ωB97M-V/SMD//B3LYP-D4 run on the aqueous cleavage of the Hf-O bond of Hf(OH)3-OZr(OH)3 (a cluster model of doped or mixed HfO2) by F⁻, 3 further explicit waters, etchant at 1 mol/L, a path on which the metal first binds the new group (remark: this method missed its lab check; the metal has fewer neighbors than in many solids, so may react far more easily than its film; the metal may hold too few waters; ωB97M-V's barriers on metals are below measured ones; forms with a further bridge, which can be much lower, were left out) finished: implicit solvation contribution to the free energy barrier at 25 °C = 2.9 kJ/mol, ZPE part of the Gibbs barrier (25 °C) = 4.5 kJ/mol
ωB97M-V/SMD//B3LYP-D4 run on aq. H₂O₂ oxidation of Ga(OH)₂(H₂O)-PH₂ (Ga-P bond, GaP cluster model), 3 further explicit waters, etchant at 1 mol/L, multistep oxidation (remark: this method missed its lab check; probably too high, as this functional overestimates saddles with a long O-O bond; the metal has fewer neighbors than in many solids, so may react far more easily than its film; the metal may hold too few waters; ωB97M-V's barriers on metals are below measured ones) finished: implicit solvation contribution to the free energy barrier at 25 °C = -22.0 kJ/mol, ZPE part of the Gibbs barrier (25 °C) = -13.7 kJ/mol, finite-temperature enthalpy correction to the Gibbs free energy barrier (without ZPVE) at 25 °C = 2.2 kJ/mol, −TΔS contribution to ΔG‡ at 25 °C = -4.5 kJ/mol